Within r2SCAN meta-GGA, tetragonal Ce1 Ge1 O1 Zn1 (P4/nmm, No. 129) is found to have a n(Ge 4s) per atom summed over filled states of 1.6, an occupied Ge 4s band centre relative to EF of -8.48 eV, a n(Ge 4p) per atom summed over filled states of 3.5, an occupied Ge 4p band centre relative to EF of -2.40 eV, a n(O 2p) per atom summed over filled states of 4.6 and an occupied O 2p band centre relative to EF of -4.85 eV.
Within r2SCAN meta-GGA, La2AuAl2 (C2/m) is found to have a n(Al 3p) per atom summed over filled states of 2.2 and an occupied Al 3p band centre relative to EF of -1.84 eV.
hexagonal Ba2Pt3Zn6 intermetallic (P-62m, No. 189) was studied in r2SCAN meta-GGA, where its n(Ba 5p) per atom summed over filled states equals 6.0, its occupied Ba 5p band centre relative to EF equals -13.35 eV, its n(Pt 5d) per atom summed over filled states equals 9.5, its occupied Pt 5d band centre relative to EF equals -3.02 eV, its n(Zn 3d) per atom summed over filled states equals 10 and its occupied Zn 3d band centre relative to EF equals -7.39 eV.
Rb3PrNd2Te6 (C2/m) was studied in r²SCAN+rVV10, where its n(Rb 4p) per atom summed over filled states equals 6.0, its Rb 4p-band center vs. VBM (occupied states) equals -10.98 eV, its n(Pr 5d) per atom summed over filled states equals 1.8, its n(Nd 5d) per atom summed over filled states equals 1.8, its n(Te 5s) per atom summed over filled states equals 1.7 and its Te 5s-band center vs. VBM (occupied states) equals -9.85 eV.
Within r²SCAN+rVV10, triclinic C10H17Cl4N3V (P-1, No. 2) is found to have a n(C 2p) per atom summed over filled states of 2.8, a C 2p-band center vs. VBM (occupied states) of -5.90 eV, a n(Cl 3p) per atom summed over filled states of 5.3 and a Cl 3p-band center vs. VBM (occupied states) of -3.51 eV.
cubic yttrium manganese germanide Y4Mn7Ge6 (Im-3m, No. 229) was studied in r2SCAN meta-GGA, where its n(Ge 4p) per atom summed over filled states equals 3.3 and its occupied Ge 4p band centre relative to EF equals -3.11 eV.
monoclinic barium uranium niobium oxide Ba2UNbO6 (C2/m, No. 12) was studied in r²SCAN+U, where its n(Nb 4d) per atom summed over filled states equals 2.8, its occupied Nb 4d band centre relative to EF equals -5.52 eV, its n(O 2p) per atom summed over filled states equals 4.9 and its occupied O 2p band centre relative to EF equals -5.51 eV.
Within r2SCAN meta-GGA, monoclinic Ca2AgAl intermetallic (P2_1/m, No. 11) is found to have a n(Ag 4d) per atom summed over filled states of 9.8, an occupied Ag 4d band centre relative to EF of -5.24 eV, a n(Al 3p) per atom summed over filled states of 3.2 and an occupied Al 3p band centre relative to EF of -1.41 eV.
Within r2SCAN meta-GGA, tetragonal La2PdGa3Al4 intermetallic (P-4m2, No. 115) is found to have a n(La 5d) per atom summed over filled states of 2.2, an occupied La 5d band centre relative to EF of -2.36 eV, a n(La 4f) per atom summed over filled states of 0.2, an occupied La 4f band centre relative to EF of -1.75 eV, a n(Pd 4d) per atom summed over filled states of 9.3 and an occupied Pd 4d band centre relative to EF of -3.53 eV.
Within r2SCAN meta-GGA, monoclinic Mg2In6Bi intermetallic (C2/m, No. 12) is found to have a n(Bi 6p) per atom summed over filled states of 3.4 and an occupied Bi 6p band centre relative to EF of -2.94 eV.
monoclinic lithium manganese uranium selenide Li3MnU2Se6 (C2/m, No. 12) was studied in r2SCAN meta-GGA, where its n(Mn 3d) per atom summed over filled states equals 5.3, its occupied Mn 3d band centre relative to EF equals -3.89 eV, its n(U 6d) per atom summed over filled states equals 2.3, its n(U 5f) per atom summed over filled states equals 3.0, its occupied U 5f band centre relative to EF equals -0.91 eV and its n(Se 4p) per atom summed over filled states equals 4.7.
Within r²SCAN+rVV10, OsF6 (Pnma) is found to have a n(Os 5d) per atom summed over filled states of 4.7, an Os 5d-band center vs. VBM (occupied states) of -5.70 eV, a n(F 2p) per atom summed over filled states of 5.4 and a F 2p-band center vs. VBM (occupied states) of -4.18 eV.